{"compound": "Cs3NiO2(O2)2", "space_group": "P-1", "method": "r2SCAN+U", "ρ_calc [g/cm^3]": 4.00, "decomposition energy ΔE_d (compound minus competing phases) [meV atom⁻¹]": 18}
{"compound": "lithium silver gold chloride (LiAg2AuCl6)", "space_group": "P-1", "method": "r2SCAN+rVV10", "ρ_calc [g/cm^3]": 4.76, "decomposition energy ΔE_d (compound minus competing phases) [meV atom⁻¹]": 31, "E_coh [eV atom⁻¹]": 2.84}
{"compound": "manganese bromide (MnBr2)", "space_group": "R3m", "method": "r2SCAN+U", "ρ_calc [g/cm^3]": 4.19, "decomposition energy ΔE_d (compound minus competing phases) [meV atom⁻¹]": 69, "measured": "MnBr2 (CdI2 type, P-3m1): density = 4.385 g/cm³ (298 K, pycnometry in toluene)"}
{"compound": "titanium rhodium boride (Ti2Rh6B)", "space_group": "Fm-3m", "method": "PBEsol", "ρ_calc [g/cm^3]": 10.15, "N(E_F) [per eV per atom]": 0.56}
{"compound": "cesium uranium niobium oxide (CsUNbO6)", "space_group": "P21/c", "method": "r2SCAN+rVV10", "ρ_calc [g/cm^3]": 5.63, "decomposition energy ΔE_d (compound minus competing phases) [meV atom⁻¹]": -23, "E_coh [eV atom⁻¹]": 6.45}
{"compound": "sodium copper phosphide (Na2CuP)", "space_group": "Cmcm", "method": "PBE", "ρ_calc [g/cm^3]": 2.92, "decomposition energy ΔE_d (compound minus competing phases) [meV atom⁻¹]": -42, "E_coh [eV atom⁻¹]": 2.68}
{"compound": "L12 YIn3", "method": "PBE", "ρ_calc [g/cm^3]": 7.15, "decomposition energy ΔE_d (compound minus competing phases) [meV atom⁻¹]": -76, "E_coh [eV atom⁻¹]": 3.21, "N(E_F) [per eV per atom]": 0.58}
{"compound": "MgPb5 intermetallic", "space_group": "Cmcm", "method": "r2SCAN", "ρ_calc [g/cm^3]": 9.25, "decomposition energy ΔE_d (compound minus competing phases) [meV atom⁻¹]": 43, "E_coh [eV atom⁻¹]": 2.63, "N(E_F) [per eV per atom]": 0.45}
{"compound": "BeSO4", "space_group": "I-4", "method": "r2SCAN", "ρ_calc [g/cm^3]": 2.50, "decomposition energy ΔE_d (compound minus competing phases) [meV atom⁻¹]": -185, "E_coh [eV atom⁻¹]": 5.00, "measured": "density = 2.443 g/cm³ (tetragonal, 298 K)"}
{"compound": "alpha-LiSiON", "method": "PBE", "ρ_calc [g/cm^3]": 2.69, "decomposition energy ΔE_d (compound minus competing phases) [meV atom⁻¹]": -18, "E_coh [eV atom⁻¹]": 5.49}
{"compound": "barium iron oxide (BaFe3O6)", "space_group": "Cmcm", "method": "r2SCAN+rVV10", "ρ_calc [g/cm^3]": 4.69, "decomposition energy ΔE_d (compound minus competing phases) [meV atom⁻¹]": 142, "E_coh [eV atom⁻¹]": 5.30}
{"compound": "TeI2", "space_group": "Pnma", "method": "r2SCAN+rVV10", "ρ_calc [g/cm^3]": 5.02, "E_coh [eV atom⁻¹]": 1.72, "N(E_F) [per eV per atom]": 0.462}
{"compound": "TmP", "space_group": "Fm-3m", "method": "PBE", "ρ_calc [g/cm^3]": 7.64, "N(E_F) [per eV per atom]": 0.10, "measured": "density = 7.669 g/cm³ (X-ray)"}
{"compound": "ordered CsIn0.5Al0.5H3", "space_group": "Fm-3m", "method": "r2SCAN", "ρ_calc [g/cm^3]": 4.05, "decomposition energy ΔE_d (compound minus competing phases) [meV atom⁻¹]": 128, "E_coh [eV atom⁻¹]": 2.30}
{"compound": "tetragonal YOCl", "space_group": "P4/nmm", "method": "r2SCAN+rVV10", "ρ_calc [g/cm^3]": 4.66, "decomposition energy ΔE_d (compound minus competing phases) [meV atom⁻¹]": -111, "E_coh [eV atom⁻¹]": 6.34}
{"compound": "Ca3CdPb2", "space_group": "P-3m1", "method": "r2SCAN", "ρ_calc [g/cm^3]": 6.17, "decomposition energy ΔE_d (compound minus competing phases) [meV atom⁻¹]": 25, "E_coh [eV atom⁻¹]": 2.75, "N(E_F) [per eV per atom]": 0.55}
{"compound": "lithium silver iron oxide (LiAgFe2O4)", "space_group": "P-3m1", "method": "r2SCAN+U", "ρ_calc [g/cm^3]": 5.59, "decomposition energy ΔE_d (compound minus competing phases) [meV atom⁻¹]": 17}
{"compound": "Na2VBr4", "space_group": "Cmmm", "method": "r2SCAN+U", "ρ_calc [g/cm^3]": 3.49, "decomposition energy ΔE_d (compound minus competing phases) [meV atom⁻¹]": 9}
{"compound": "Li2CaSiO4", "space_group": "I-42m", "method": "r2SCAN", "ρ_calc [g/cm^3]": 2.97, "decomposition energy ΔE_d (compound minus competing phases) [meV atom⁻¹]": -19, "E_coh [eV atom⁻¹]": 5.57}
{"compound": "calcium indium phosphide (CaIn2P2)", "space_group": "R-3m", "method": "PBE", "ρ_calc [g/cm^3]": 4.35, "decomposition energy ΔE_d (compound minus competing phases) [meV atom⁻¹]": -44, "E_coh [eV atom⁻¹]": 3.31}
{"compound": "ordered Mg0.5Zn0.5Pt", "space_group": "P4/mmm", "method": "r2SCAN", "ρ_calc [g/cm^3]": 13.46, "E_coh [eV atom⁻¹]": 4.41, "N(E_F) [per eV per atom]": 0.22}
{"compound": "La2Rh7", "space_group": "R-3m", "method": "r2SCAN", "ρ_calc [g/cm^3]": 10.34, "decomposition energy ΔE_d (compound minus competing phases) [meV atom⁻¹]": 6, "E_coh [eV atom⁻¹]": 5.59, "N(E_F) [per eV per atom]": 0.92}
{"compound": "FeZrSbO6", "space_group": "P312", "method": "r2SCAN+U", "ρ_calc [g/cm^3]": 5.82, "decomposition energy ΔE_d (compound minus competing phases) [meV atom⁻¹]": 53}
{"compound": "silver rhenium iodide (Ag2ReI6)", "space_group": "P-62m", "method": "r2SCAN+rVV10", "ρ_calc [g/cm^3]": 6.48, "decomposition energy ΔE_d (compound minus competing phases) [meV atom⁻¹]": 58, "E_coh [eV atom⁻¹]": 2.66}